Simulation summary

| crystal | case | method | remark | result |
|---|---|---|---|---|
| initially bare Rh(111), after adsorbing 4.0 S per nm² | reaction S(g) → S(surface), 0.75 nm² cell | rev-vdW-DF2//r2SCAN+rVV10 | r2SCAN+rVV10 missed its lab check; r2SCAN+rVV10's magnetism here may be an artefact | coverage-averaged reaction energy, 0 → this coverage -5.55 eV |
| S-covered 4H-SiC(11-20) (bare starting surface, 3.7 S nm⁻²) | reaction 1/2 S2(g) → S(surface), 1.07 nm² surface cell | rev-vdW-DF2//r2SCAN+rVV10 | r2SCAN+rVV10 missed its lab check on metals | coverage-averaged reaction energy, 0 → this coverage -2.41 eV; mean energy change of the reaction on going from 0.9 nm⁻² to this coverage -2.48 eV |
| S/Si(100), coverage 3.4 S nm⁻², adsorbed on the clean p(2×2) buckled-dimer reconstruction | reaction H2S(g) → S(surface) + H2(g), 1.18 nm² surface cell | RPBE//r2SCAN+rVV10 | r2SCAN+rVV10 missed its lab check on metals; a rebuilt layer, which a real surface needn't reach | coverage-averaged reaction energy, 0 → this coverage -1.20 eV |
| F-covered Au(111) at a coverage of 10.3 F atoms/nm², starting from the clean surface | reaction 1/2 F2(g) → F(surface), 0.87 nm² surface cell | r2SCAN+rVV10 | this method missed its lab check; a rebuilt layer, which a real surface needn't reach | coverage-averaged reaction energy, 0 → this coverage -1.82 eV; mean energy change of the reaction on going from 6.9 nm⁻² to this coverage -1.73 eV |
| Br-covered Mo(211) at a coverage of 12.4 Br atoms/nm², starting from the clean surface | reaction Br(g) → Br(surface), 0.97 nm² surface cell | r2SCAN+rVV10 | this method missed its lab check; a rebuilt layer, which a real surface needn't reach; r2SCAN+rVV10's magnetism here may be an artefact | coverage-averaged reaction energy, 0 → this coverage -3.29 eV |
| initially bare Ru(0001), after adsorbing 1.3 I per nm² | reaction I(g) → I(surface), 0.76 nm² cell | RPBE//r2SCAN+rVV10 | r2SCAN+rVV10 missed its lab check | coverage-averaged reaction energy, 0 → this coverage -2.87 eV |
| α-cristobalite SiO2(101), reconstructed and bearing NH2, with 2.5 NH2 nm⁻² replaced by F | reaction NH2(surface) + HF(g) → F(surface) + NH3(g), 1.63 nm² surface cell | RPBE//r2SCAN+rVV10 | not checked against measurements; the surface is metastable, as it has a lower form | coverage-averaged reaction energy, 0 → this coverage -0.93 eV; mean energy change of the reaction on going from 1.2 nm⁻² to this coverage -0.89 eV |
| originally bare rutile-type GeO2(110) slab with 5.6 O nm⁻² removed and 2 Cl added in place of each | reaction O(surface) + 2 HCl(g) → 2 Cl(surface) + H2O(g), 1.07 nm² surface cell | HSE06//r2SCAN+rVV10 | not checked against measurements; a rebuilt layer, which a real surface needn't reach; sensitive to the slab's thickness | coverage-averaged reaction energy, 0 → this coverage -0.80 eV; mean energy change of the reaction on going from 3.7 nm⁻² to this coverage -1.52 eV |
| initially bare ZrN(100), after adsorbing 1.2 Cl per nm² | reaction 1/2 Cl2(g) → Cl(surface), 0.84 nm² cell | r2SCAN+rVV10 | not checked against measurements | coverage-averaged reaction energy, 0 → this coverage -3.54 eV |
| HBr-adsorbed β-Si3N4(10-10) (1.5 molecules/nm², initially bare) | reaction HBr(g) → HBr(surface, split or whole), 1.32 nm² surface cell | rev-vdW-DF2//r2SCAN+rVV10 | not checked against measurements; a rebuilt layer, which a real surface needn't reach | coverage-averaged reaction energy, 0 → this coverage -4.03 eV; mean energy change of the reaction on going from 0.8 nm⁻² to this coverage -4.14 eV |
| O-covered Ir(111) at a coverage of 5.2 O atoms/nm², starting from the clean surface | reaction 1/2 O2(g) → O(surface), 0.76 nm² surface cell | rev-vdW-DF2//r2SCAN+rVV10 | r2SCAN+rVV10 missed its lab check | coverage-averaged reaction energy, 0 → this coverage -1.82 eV; mean energy change of the reaction on going from 3.9 nm⁻² to this coverage -1.68 eV |
| H-covered GaN(10-10) at a coverage of 12.2 H atoms/nm², starting from the clean surface | reaction H(g) → H(surface), 0.99 nm² surface cell | rev-vdW-DF2//r2SCAN+rVV10 | not checked against measurements | coverage-averaged reaction energy, 0 → this coverage -3.29 eV |
| initially bare α-Al2O3(1-102), after replacing 1.6 O per nm² by 2 F each | reaction O(surface) + F2(g) → 2 F(surface) + 1/2 O2(g), 1.22 nm² cell | rev-vdW-DF2//r2SCAN+rVV10 | not checked against measurements; a rebuilt layer, which a real surface needn't reach | coverage-averaged reaction energy, 0 → this coverage -4.99 eV |
| I-covered W(110) at a coverage of 7.1 I atoms/nm², starting from the clean surface | reaction 1/2 I2(g) → I(surface), 0.85 nm² surface cell | RPBE//r2SCAN+rVV10 | r2SCAN+rVV10 missed its lab check | coverage-averaged reaction energy, 0 → this coverage -1.45 eV; mean energy change of the reaction on going from 4.7 nm⁻² to this coverage -0.55 eV |
| initially bare Ta(110), after adsorbing 13.0 O per nm² | reaction 1/2 O2(g) → O(surface), 0.92 nm² cell | rev-vdW-DF2//r2SCAN+rVV10 | r2SCAN+rVV10 missed its lab check | coverage-averaged reaction energy, 0 → this coverage -4.69 eV; mean energy change of the reaction on going from 9.8 nm⁻² to this coverage -4.13 eV |
| I/Ge(100), coverage 6.3 I nm⁻², adsorbed on the clean p(2×2) buckled-dimer reconstruction | reaction I(g) → I(surface), 1.28 nm² surface cell | RPBE//r2SCAN+rVV10 | r2SCAN+rVV10 missed its lab check on metals | coverage-averaged reaction energy, 0 → this coverage -1.96 eV |